Computed values

Calculations on ordered Ta0.5Nb0.5B2 (P6/mmm) (superlattice with a 2 + 2 repeat) with PBEsol yield an E_f of -0.8 eV atom⁻¹. Calculations on ZnCN2 (R-3m) with HSE06 yield a CBM effective mass of 0.62 m0. With r2SCAN, we obtain for Cu3Ag3Al2 (P2_1/m) (superlattice with a 2 + 2 repeat) an average nearest-neighbor distance around Cu (CN = 12) of 2.684 Å and an average nearest-neighbor distance around Ag (CN = 12) of 2.790 Å. Calculations on W2RhCo (P4/mmm) with HSE06 yield a mean atomic volume of 14 Å³/atom. With r2SCAN, we obtain for Mn2Mo2Fe (P4/m) (superlattice with a 1 + 1 repeat) (remark: doubtful) a magnetic moment of 1.0 μ_B/atom. Calculations on WB4 (Immm) with PET-OMat-S (machine-learned potential) yield a GH of 197.3 GPa, a VRH-averaged elastic modulus E of 475.4 GPa, a max. Γ phonon freq. (computed cell) of 847.0 1/cm, a νH of 0.205, a polycrystalline longitudinal sound velocity of 7.782 km s⁻¹ and a polycrystalline transverse sound velocity of 4.740 km s⁻¹. Calculations on LaAu4Ag (F-43m) with r2SCAN yield a mean atomic volume of 20 Å³/atom. With PBEsol, we obtain for cubic LaAlO3 (Pm-3m) a median optical excitation energy of 8.642 eV.